Simulation summary

Within r2SCAN+rVV10, the reaction Mo(MeCp)(CO)2(NO) → Mo(MeCp)(CO)(NO)* + CO* (Mo(MeCp)(CO)2(NO) = dicarbonyl(methylcyclopentadienyl)(nitrosyl)molybdenum) on pristine (100) surface of TiN (simulation cell cross-section 1.16 nm²) is found to have a Bader charge of the reacting Ti atom at the transition state of 1.81 e, a Bader charge of the reacting N atom at the transition state of -1.79 e, a Bader charge of the reacting Mo atom at the transition state of 1.39 e and a Bader charge of the reacting C atom at the transition state of 0.67 e.